DFT results

With r2SCAN+D3(BJ), we obtain for V$_\text{Se}^{0}$ (site 1 of 2) in Hf$_{2}$SSe$_{2}$Te (space group P3m1, No. 156) (24-atom cell) a mean outward shift of the defect site's first shell of neighbours of -0.006 Å and a largest shift of a host atom of 0.031 Å. With PBE+D3(BJ), we obtain for S$_\text{Ga}^{0}$ (next to 1 Ga and 3 Se) in InGa$_{3}$Se$_{3}$S (space group P3m1, No. 156) (32-atom cell) a mean outward shift of the defect site's first shell of neighbours of 0.187 Å and a largest shift of a host atom of 0.469 Å. Calculations on V$_\text{N}^{0}$ (site 1 of 2) in BN (space group P$\bar{6}$m2, No. 187) (48-atom cell) with rVV10 yield a mean outward shift of the defect site's first shell of neighbours of -0.094 Å and a largest shift of a host atom of 0.094 Å. Calculations on V$_\text{Zr}^{0}$ in HfZrTiN$_{3}$ (space group I4mm, No. 107) (30-atom cell) with DFT (PBE) yield a mean outward shift of the defect site's first shell of neighbours of 0.074 Å and a largest shift of a host atom of 0.144 Å. Calculations on V$_\text{O}^{0}$ (site 4 of 4) in Mg$_{2}$ZnO$_{3}$ (space group P2/m, No. 10) (48-atom cell) with DFT (r2SCAN) yield a mean outward shift of the defect site's first shell of neighbours of -0.035 Å and a largest shift of a host atom of 0.252 Å. With PBE+D3(BJ), we obtain for V$_\text{Te}^{0}$ (site 3 of 3) in Sb$_{2}$Te$_{3}$ (space group Pnma, No. 62) (40-atom cell) a mean outward shift of the defect site's first shell of neighbours of -0.101 Å and a largest shift of a host atom of 0.248 Å. With DFT (PBE), we obtain for a neutral Ni vacancy in NiO (space group Fm-3m) (32-atom cell) (remark: doubtful) a mean outward shift of the defect site's first shell of neighbours of 0.172 Å and a largest shift of a host atom of 0.172 Å. Calculations on a neutral Ni-on-Te antisite (next to 3 Ni) in PtNiTe2 (space group R3m) (28-atom cell) with DFT (PBEsol) yield a mean outward shift of the defect site's first shell of neighbours of -0.376 Å and a largest shift of a host atom of 0.514 Å. With DFT (PBEsol), we obtain for V$_\text{Sb}^{0}$ in Al$_{2}$AsSb (space group P3m1, No. 156) (36-atom cell) a mean outward shift of the defect site's first shell of neighbours of -0.221 Å and a largest shift of a host atom of 0.737 Å. Calculations on W$_\text{Ru}^{0}$ (site 1 of 2) in WMoRu$_{6}$ (space group P$\bar{6}$m2, No. 187) (24-atom cell) with DFT (PBEsol) yield a mean outward shift of the defect site's first shell of neighbours of 0.019 Å and a largest shift of a host atom of 0.100 Å. Calculations on a neutral O vacancy (site 6 of 8) in HfTi2VO8 (space group Pm) (24-atom cell) with DFT (r2SCAN) yield a mean outward shift of the defect site's first shell of neighbours of -0.007 Å and a largest shift of a host atom of 0.211 Å. Calculations on V$_\text{As}^{0}$ (site 3 of 3) in In$_{4}$PAs$_{3}$ (space group R3m, No. 160) (32-atom cell) with DFT (PBEsol) yield a mean outward shift of the defect site's first shell of neighbours of -0.199 Å and a largest shift of a host atom of 0.601 Å.